hexagonal Ce₃Ga₃Ge₂O₁₀S₃ (P-62c), on the r2SCAN structure by HSE06 -> calculated band gap 3.17 eV
EuCdGeSe4 (Ama2) by HSE06 -> calculated band gap 1.88 eV; vs experiment: band gap 2.25 eV (orthorhombic)
YbTe (Fm-3m) by r2SCANh -> calculated band gap 0.56 eV; vs experiment: band gap 2.0 eV
monoclinic AgIn₃K₂Se₆ (C2/c), on the r2SCAN+rVV10 structure by G0W0@HSE06 -> calculated band gap 2.74 eV